DFT results

Crystal; System; Method; Remark; ΔEB(Ga 1s, initial state) with respect to the pristine-film Ga average [eV]; Change in the atom's initial-state Ga 1s binding energy on introducing the defect [eV]
a-InGaZnO4 at a low density of 4.75 g/cm³; "Ga atom (bonded to 4 O; 2.94 Å from the defect) at interstitial H (charge -1; as a hydroxyl; nearest metals Zn at 2.5 Å, In at 2.8 Å, Ga at 2.9 Å, In at 2.9 Å and Ga at 3.5 Å)"; r²SCAN; "not checked against measurements; a learned potential made the glass; it may ionize in a larger cell; metals trap two of the electrons, and in HSE06 such forms are almost never as stable as charge +1; includes a lasting rearrangement of the glass; without the cell's charged background, about 0.2 eV higher per unit of positive charge; with the core hole its sign may differ"; -0.03; 0.23